DFT results

According to r2SCAN meta-GGA, Zn4Se3S (P-43m) (remark: doubtful: it includes the strain energy of another functional's geometry) has a mixing energy relative to ZnS and ZnSe in the F-43m structure of 7.299 meV per atom.
According to GGA-PBEsol, ordered ZnSe₀.₅S₀.₅ (No. 115) (remark: doubtful: it includes the strain energy of another functional's geometry) has a mixing energy relative to ZnS and ZnSe in the F-43m structure of 9.869 meV per atom.